We ran DFT-PBEsol on substitutional cadmium on the silver site in Zr2AgCuSi4 (#115) (site fraction 1/4) and found that its lattice parameter a is 3.720 Å, its c-axis length is 9.190 Å, its doped-site bond distance d_avg, averaged over the 8 nearest neighbours is 2.627 Å and its relative change in volume per atom is 0.458 %. We ran DFT-PBE on substitutional magnesium on the gallium site in beta-GaAlO3 (#12) (25% Mg substitution) and found that its lattice parameter a is 12.29 Å, its b is 2.997 Å, its c-axis length is 5.793 Å, its doped-site bond distance d_avg, averaged over the 4 nearest neighbours is 1.941 Å and its relative change in volume per atom is 1.338 %.